Task: estimate the r2SCAN on HSE06 geometries result for gallium-site chromium in gallium nitride (charge -1, spin 2, about C3v symmetry, nucleus: Ga with 4 N at 1.91 to 1.96 Å, 3.19 Å from the atom with the most spin, mean of 3 alike) (remark: the isotropic part lacks core polarization; in a test radical the isotropic part was over 25% off the all-electron value).
Answer: isotropic ⁶⁹Ga hyperfine coupling a 9.34 MHz and axial ⁶⁹Ga hyperfine coupling b (A∥ = a + 2b) 0.58 MHz

Q: What does PBEsol on HSE06 geometries give for Li on Ga's site next to a vacancy of O in beta-Ga2O3 (C2/m) (charge +1, spin 1/2, on the Ga site with 4 O at a mean 1.84 Å and the O site with 3 Ga at a mean 1.91 Å, about C1 symmetry, nucleus: Ga with 6 O at 1.92 to 2.07 Å, 2.03 Å from the atom with the most spin) (remark: the isotropic part lacks core polarization)?
A: The isotropic ⁶⁹Ga hyperfine coupling a is -50.0 MHz and the axial ⁶⁹Ga hyperfine coupling b (A∥ = a + 2b) is -0.44 MHz.